[r2SCAN+rVV10] GaMe3 adsorbed on hydroxylated anatase TiO2(001), with 4.7 terminal OH per nm², molecular adsorption, coverage 0.78 nm⁻² (remark: the real surface's reconstruction is left out): deformation energy of the surface = 0.18 eV, deformation energy of the adsorbate = 0.19 eV, interaction energy of the deformed adsorbate and surface = -1.31 eV, nonlocal dispersion term of the adsorption energy = -0.29 eV
[r2SCAN+rVV10] HI adsorbed on fluorinated monoclinic HfO2(-111), with 18.3 F per nm², coverage 0.76 per nm², intact (remark: the surface is metastable, as it has a lower form; a bond of the surface opens): deformation energy of the surface = 0.18 eV, deformation energy of the adsorbate = 0.00 eV, interaction energy of the deformed adsorbate and surface = -0.57 eV, nonlocal dispersion term of the adsorption energy = -0.22 eV, zero-point energy change on adsorption = 0.04 eV, highest harmonic wavenumber of the adsorbate = 2291 cm-1